Calculated properties

- wurtzite beryllium oxide (P6_3mc), Rh dopant on a Be site: r2SCAN meta-GGA nearest-neighbor Rh-O distance (charge state 0) 2.01 Å, off-centre displacement of the Rh atom at charge 0 0.03 Å, nearest-neighbor Rh-O distance (charge state -1) 2.06 Å, off-centre displacement of the Rh atom at charge -1 0.16 Å, nearest-neighbor Rh-O distance (charge state -2) 2.05 Å, off-centre displacement of the Rh atom at charge -2 0.26 Å
- CH2CH2OH adsorbed on Rh(111) precovered with 1.9 acac per nm², 1.57 nm² cell, acac: acetylacetonate: RPBE//rev-vdW-DF2 (remark: the same calculation in rev-vdW-DF2 missed its lab check on clean surfaces) E_form (ref. CH4(g), H2O(g), H2(g)) 2.77 eV
- gaseous GaCp3, name: tris(cyclopentadienyl)gallium: binary-encounter-Bethe (BEB) theory on G0W0 levels//ωB97X-D3(BJ) (remark: not checked against measurements) electron-impact TICS at 70 eV 40.4 Å², electron-impact TICS at 100 eV 39.0 Å², electron-impact TICS at 200 eV 30.7 Å², electron-impact TICS at 500 eV 18.1 Å², electron-impact TICS at 1000 eV 11.0 Å²
- Nb4N3 (I4/mmm), Zr on Nb's site, the lowest of the inequivalent sites: PBEsol on r²SCAN geometries (remark: not checked against measurements) solution energy of Zr relative to bulk Zr and bulk Nb -1.05 eV
- 3-layer stack of H-MoTe2 in AbA BcB AbA stacking, atomic planes listed from the bottom, A/B/C for anions and a/b/c for cations: rev-vdW-DF2 (remark: not checked against measurements; sensitive to the choice of valence shells) interlayer binding energy per interface 22.73 meV/Å²
- non-crystalline In-Zn oxide of metal composition In:Zn = 1:2, Zn atom (bonded to 4 O; 3.04 Å from the defect) at an O vacancy holding two H (charge 0; as two H on metals; the missing O was bonded to 1 In and 3 Zn; nearest metals Zn at 1.8 Å, In at 1.8 Å, Zn at 2.2 Å, Zn at 2.7 Å and In at 3.2 Å): r2SCAN meta-GGA (remark: such values missed their lab check; a learned potential made the glass) ⁶⁷Zn quadrupole coupling C_Q (eQV_zz/h) 23.3 MHz, EFG asymmetry parameter η 0.83
- amorphous HfO2 and amorphous SiO2 between TiN(001) electrodes with 1.7 more O per nm², Ti atom (bonded to 6 N at 2.05 to 2.13 Å; 3.1 Å from the defect's centre; 2.1 Å into the electrode from the electrode's outer plane against the amorphous HfO2) at interstitial H (1.0 Å outside the electrode's outer plane against the amorphous HfO2) in a stack: LAK ΔSCF on r²SCAN geometries (remark: atoms' shifts narrowly missed their lab check; one small model of the interface; the stack has a lower, rebuilt form) Ti 2p3/2 CEBE (zero at E_F, scale calibrated to one measured line) 455.09 eV, ΔE_B(Ti 2p) relative to the electrode-interior average without the defect 0.09 eV
- TiC (titanium carbide) (Fm-3m), (210) slab, slab thickness 15.5 Å, 1×1 surface unit cell, geometry optimized, interplanar distance at the cut 0.97 Å, mixed Ti/C termination on both faces, Ti at depth 0.07 Å from the uppermost atom: r2SCAN meta-GGA (remark: may depend on the slab's thickness) outward displacement from the ideal bulk position -0.11 Å, lateral displacement relative to the bulk-terminated position 0.14 Å, Bader charge 1.68 e, minimum Ti-C distance 1.948 Å